First-principles data

| formula | system | theory | remark | result |
|---|---|---|---|---|
| extra nickel atom in organosilicate glass (SiCOH) with one methyl group per three Si | defect charge +1, ensemble average over cells | r2SCAN | the glass is a bond-switching model; a saddle is unconfirmed | Bader charge on the nickel (Ni) atom at the migration transition state 0.76 e; M_tot at the migration TS 1 Bohr magnetons; distance from Ni to its nearest atom at the transition state of migration 1.82 angstrom; E_strain(TS) of the amorphous host, migration 0.65 eV |
| an extra Ni atom in amorphous TiSi2O6 | charge +2, mean over cells | r2SCAN | a learned potential made the glass | Bader charge on the nickel (Ni) atom before migration 1.33 e; net magnetic moment (spin) before the hop 2 Bohr magnetons; first-neighbor distance of Ni at the starting point of the migration path 1.92 angstrom; strain energy of the glass in the initial state of migration 2.50 eV |